- LiMgH₃ in R3c: HSE calculated band gap 5.16 eV
- Zr4SiC2P in P-6m2: PET-OMAD-S (machine-learned potential) shear modulus (Hill average) 98.46 GPa, Young's modulus (Hill average) 244.6 GPa, elastic constant C11 253.1 GPa, elastic constant C12 99.03 GPa, elastic constant C13 107.8 GPa, elastic constant C33 290.6 GPa